formula & symmetry & case & functional & remark & DOS within ~0.2 eV of E$_F$ [states/eV per atom] \\
\hline
Ti2NbCN2 & Imm2 & on the lattice of Zr2NbCN2 & optB88-vdW & - & 0.449 \\
CdAl$_5$ intermetallic & P2/m & - & PBE+D3 & doubtful: the k-mesh, or the interpolation on it, may be too coarse & 0.378 \\